Calculated properties

Crystal  Case  Method  Remark  Result
zirconium at the coincidence interface joining Ru(0001) to β-Si3N4(0001)  one solute atom per 1.58 nm², matched at 25:3 surface cells, rotated by 30°, Si3N4 strained by 2.6% and 2.6%  RPBE  the same calculation in r2SCAN missed its lab check; an idealized interface, with no sites tried inside the Si3N4; includes a transfer of charge that parted faces wouldn't have  Rice-Wang change in the work of separation per solute atom (negative if embrittling) (solute on the Si3N4 fracture surface) 0.79 eV
Cl at the Ir(111)/TiN(111) coincidence interface with Ti-terminated TiN  one solute atom per 1.02 nm², matched at 16:13 surface cells, rotated by 13.9°, TiN strained by 0.8% and 0.8%  r2SCAN  this method missed its lab check; an idealized interface, with no sites tried inside the TiN; the conductor would break within itself first  Rice-Wang change in the work of separation per solute atom (negative if embrittling) (solute on the TiN fracture surface) -6.75 eV; change in the work of separation per area (solute on the TiN fracture surface) -1.06 J/m²
Cu at the Σ5 (001) twist GB in fcc Ir  one solute atom per 0.74 nm²  r2SCAN  only its sign was checked against measurements  Rice-Wang change in the work of separation per solute atom (negative if embrittling) (solute left where the cleavage finds it) -0.41 eV; change in the work of separation per area (solute left where the cleavage finds it) -0.09 J/m²
Ni solute at the Σ5(210)[001] STGB in fcc Ag  one solute atom per 0.75 nm²  PBEsol  only its sign in r2SCAN was checked against measurements  Rice-Wang change in the work of separation per solute atom (negative if embrittling) (solute left where the cleavage finds it) 0.74 eV